As<sub>2</sub>Ga<sub>3</sub>Sb(010) (space group Imm2, no. 44), thickness t = 18.5 Å / HSE06@PBE / calculated band gap 1.10 eV